1. Pb2NiF6 [P42/ncm]: r²SCAN+U volume 13.8 Å^3/atom
2. Pd4ZnAs [Pnma, No. 62]: DFT (r2SCAN) calculated band gap 0.00 eV
3. Ga2GeTe [I-42d, No. 122]: the study of doping limits (r²SCAN+rVV10, against HSE06's band edges) VBM-referenced Fermi energy at the hole-doping limit -0.17 eV, E_CBM − E_pin for n-type doping 0.40 eV
4. W4ReSi10 [I4/m]: MS2 net magnetic moment μ 0.00 μ_B/atom
5. Ca8GaGe3 [Pm-3m]: DFT-PBEsol formation energy -0.50 eV atom⁻¹
6. AgMgZnAlTe4 [Pc]: r²SCAN+rVV10 shear modulus of elasticity 17 GPa, E-modulus 45 GPa
7. Ti6Sn2H [I4/mmm, No. 139], face: (1 0 0): r²SCAN, with faces that a learned potential relaxed and DFT didn't nanoparticle formation energy ΔEf at a size of 5 nm, using slab models relaxed only with a machine-learned interatomic potential -0.160 eV atom⁻¹
8. Ni3Ga2GeSi3 [Pmmn, No. 59]: DFT (r2SCAN) shear modulus of elasticity 63 GPa, E-modulus 164 GPa